Relaxed structures from a DFT study of the aqueous cleavage of the Si-O bond of Si(OSiH3)F2-OSiH3 (a cluster model of SiO2) by HF2⁻; no further explicit waters

They can include metastable forms and fragments. Learned potentials proposed many of the starting structures.

The reactants' complex (4 F, 7 H, 2 O and 3 Si atoms, charge -1, singlet), relaxed in B3LYP-D4 in a continuum of water:
16
pbc="F F F"
F 0.511 -1.434 -2.762
Si 0.253 -0.919 -1.254
F 0.194 -2.315 -0.474
O -1.165 -0.176 -1.357
Si -2.261 0.692 -0.456
O 1.566 -0.058 -0.925
Si 2.278 0.845 0.277
F -0.583 -1.692 2.793
F -0.158 -0.161 1.115
H -3.315 1.07 -1.431
H -1.662 1.928 0.087
H -2.879 -0.137 0.599
H 2.589 0.024 1.465
H 3.555 1.307 -0.321
H 1.466 2.031 0.618
H -0.388 -1.004 2.026

The products' complex (4 F, 7 H, 2 O and 3 Si atoms, charge -1, singlet), relaxed in B3LYP-D4 in a continuum of water:
16
pbc="F F F"
F 1.433 2.208 -1.493
Si 1.154 1.407 -0.095
F 1.535 -0.045 -0.861
O -0.366 0.833 0.271
Si -1.66 1.52 1.06
O -0.866 -1.798 -0.371
Si 0.331 -2.837 -0.838
F 2.402 1.18 0.938
F 0.821 2.889 0.665
H -2.133 2.729 0.348
H -2.727 0.493 1.051
H -1.31 1.854 2.459
H -0.303 -4.178 -0.852
H 0.843 -2.543 -2.2
H 1.467 -2.852 0.117
H -0.621 -0.86 -0.198

An intermediate (4 F, 7 H, 2 O and 3 Si atoms, charge -1, singlet), relaxed in B3LYP-D4 in a continuum of water:
16
pbc="F F F"
F 1.964 -0.082 2.109
Si 0.783 0.252 0.969
F 0.65 1.784 1.524
O 1.794 -0.058 -0.294
Si 1.683 -0.055 -1.94
O -0.234 -0.902 1.557
Si -1.748 -1.453 1.202
F -1.64 2.87 -0.541
F -0.502 0.72 -0.226
H 1.4 1.305 -2.457
H 3 -0.503 -2.454
H 0.636 -0.994 -2.409
H -2.028 -2.558 2.149
H -1.819 -1.973 -0.184
H -2.764 -0.389 1.387
H -1.175 2.033 -0.395

An intermediate (4 F, 7 H, 2 O and 3 Si atoms, charge -1, singlet), relaxed in B3LYP-D4 in a continuum of water:
16
pbc="F F F"
F -0.325 1.066 0.81
Si 0.513 -0.059 -0.142
F -0.91 -0.329 -1.025
O 1.175 1.037 -1.252
Si 0.717 1.564 -2.725
O -0.297 -1.356 1.231
Si -1.206 -0.926 2.592
F 1.816 0.039 0.922
F 1.161 -1.474 -0.792
H 1.77 2.481 -3.231
H 0.565 0.45 -3.7
H -0.567 2.315 -2.68
H -1.489 -2.202 3.288
H -2.462 -0.286 2.158
H -0.411 -0.034 3.457
H -0.052 -2.286 1.091

An intermediate (4 F, 7 H, 2 O and 3 Si atoms, charge -1, singlet), relaxed in B3LYP-D4 in a continuum of water:
16
pbc="F F F"
F 2.072 0.3 -1.766
Si 0.569 0.699 -1.137
F -0.254 -0.192 -2.322
O -1.189 1.144 -0.375
Si -1.912 0.232 0.869
O 0.443 -0.618 -0.032
Si 1.463 -1.593 0.775
F 1.255 1.687 0.061
F 0.36 2.079 -2.093
H -1.09 0.261 2.09
H -2.226 -1.133 0.413
H -3.176 0.968 1.115
H 2.545 -0.84 1.465
H 0.682 -2.334 1.799
H 2.105 -2.585 -0.129
H -1.646 1.924 -0.733
